MgV5Ru6 [Immm]
functional: PBEsol
remark: without LO-TO splitting
highest optical phonon frequency at Γ: 380 cm^-1

WMo2S3Te3 [Cm]
functional: PET-OMat-S+D3(BJ) (machine-learned potential)
remark: without LO-TO splitting
highest optical phonon frequency at Γ: 415 cm^-1

PbZnF6(10-10) slab [R-3], film 7.6 angstroms in thickness
functional: LDA
electron affinity: 8.18 eV

ZnMo2, slab cut parallel to the (10-10) plane, slab thickness ca. 12 Å, Miller indices {211} in the underlying cubic lattice, W substitution at the outermost Mo positions
functional: PBEsol
average nearest-neighbor distance: 2.528 Å
vertical distance between the top and bottom atoms: 9.742 Å
nearest-neighbour separation between a substitutional atom and the host film: 2.427 Å

TaCuLi2Te4 [P-42m]
functional: PET-OMat-S (machine-learned potential)
V/N: 32.7 Å3/atom

Ti2Ni [I4/mmm], (100) surface, 13.4 Å film
functional: MACE-MPA-0 (machine-learned potential)
surface energy per unit area: 2.20 J/m²

Mo4Co3 [P6/mmm]
functional: HSE06
K0: 295 GPa

6R-tantalum disulphide [R3m], Hf_Ta (site 1 of 2), sublattice concentration 1/8
functional: HSE06+D3(BJ)
remark: doubtful: the cells may differ in a second way, such as a distortion that only some of them made, so their differences needn't come from the stated change
density of states within about 0.4 eV of the Fermi energy: 0.318 states/eV per atom

LaAu2, (110) film, about 8 Å thick, with Pt for the outermost Au
functional: r2SCAN
density of states within about 0.2 eV of the Fermi energy: 0.546 states/eV per atom

NbWS2Se2 [Cm], neutral Cu interstitial, 24-atom cell, from the pure elements
functional: HSE06+D3(BJ)
remark: doubtful: it includes the strain energy of another functional's geometry
formation enthalpy: -0.72 eV

NiCoFe2(11-20) slab [R3m], film 3.7 angstroms in thickness
functional: EAM (force field)
surface energy per unit area: 1.94 J/m²

Ti2VCN2 [I4mm], P substituting for C, 1 in 5
functional: PBEsol
density of states within about 0.4 eV of the Fermi energy: 0.507 states/eV per atom

Co5Cr(100) slab [C2/m], film 7.3 angstroms in thickness
functional: r2SCAN
density of states within about 0.2 eV of the Fermi energy: 1.035 states/eV per atom
near-EF spin polarization: -40.40 %
highest spin moment of any atom: 1.883 μ_B

NiScLaP2 [P63mc], neutral La_Sc, 30-site supercell, all Δμ = 0 relative to the elemental phases
functional: PBEsol
formation enthalpy: 1.42 eV

WTl2Cl4Br2(110) slab [C2/m], film 11.4 angstroms in thickness
functional: PBEsol
surface energy per unit area: 0.06 J/m²

Au2Nb [P6/mmm], Mn_Au, sublattice concentration 1/18
functional: r2SCAN+rVV10
remark: doubtful
cell spin magnetic moment: 3.029 μ_B

WMoVSe6 [Cm], sheet, 1 layer
functional: rVV10
highest spin moment of any atom: 0.737 μ_B

TiTaMo2 [P4mm], neutral Ti-on-Mo antisite (8-fold site), 32-atom cell, from the pure elements
functional: PET-MAD-S 1.6 (machine-learned potential)
formation enthalpy: 0.03 eV

Rh3Ir, slab cut parallel to the (111) plane, t ≈ 11 Å, outermost Ir atoms replaced with Sb
functional: r2SCAN
vacuum work function: 4.73 eV

SnPb2SeTe2(11-20) slab [P3m1], film 8.9 angstroms in thickness
functional: HISS+SOC
VBM depth below vacuum: 5.07 eV

Pd5AuAl6 [P2/m], neutral Au-on-Pd antisite (site 2 of 3), 24-atom cell
functional: r2SCAN
density of states within about 0.4 eV of the Fermi energy: 0.236 states/eV per atom

BaMg5Au2 [Immm], (010) surface, 12.4 Å film
functional: r2SCAN
density of states within about 0.2 eV of the Fermi energy: 0.535 states/eV per atom

Ga2AuRh4Fe [P4/mmm], neutral Fe_Au, 32-atom supercell
functional: r2SCAN
density of states within about 0.4 eV of the Fermi energy: 0.524 states/eV per atom
near-EF spin polarization: -15.54 %
cell spin magnetic moment: 23.05 μ_B
highest spin moment of any atom: 3.402 μ_B

AuV8(101) slab [I4/mmm], film 5.8 angstroms in thickness
functional: PBEsol
surface energy per unit area: 2.80 J/m²

Sn2Au2Sr(010) slab [P21/m], film 9.2 angstroms in thickness
functional: r2SCAN
remark: doubtful: the cells may differ in a second way, such as a distortion that only some of them made, so their differences needn't come from the stated change
surface energy per unit area: 0.67 J/m²

InAg3Mg2 [Cmmm], neutral V_Ag (next to 6 Ag, 3 In and 5 Mg), 36-atom supercell
functional: LDA
density of states within about 0.4 eV of the Fermi energy: 0.251 states/eV per atom

ordered NbAs0.5P0.5 [C2], Ti_Nb (site 3 of 5), sublattice concentration 1/16
functional: r2SCAN
remark: doubtful
energy of substitution: 0.01 eV

GaCo4Fe3 [P4/mmm], neutral V_Fe (site 3 of 3), 32-site supercell, all Δμ = 0 relative to the elemental phases
functional: PBEsol
formation enthalpy: 2.13 eV

Co3In2O8 [C2/m], (110) surface, 4.9 Å film
functional: r2SCAN
highest spin moment of any atom: 1.839 μ_B

Zn2Pt2La [P2/m], Ag_Zn, sublattice concentration 1/12
functional: r2SCAN
density of states within about 0.4 eV of the Fermi energy: 0.444 states/eV per atom

Al3Ti2Hf2 [Cmmm], neutral Hf_Ti, 28-site supercell, all Δμ = 0 relative to the elemental phases
functional: HSE06
remark: doubtful: it includes the strain energy of another functional's geometry
formation enthalpy: 0.05 eV

CuCrO4 [Cmcm]
functional: HSE06
highest spin moment of any atom: 0.784 μ_B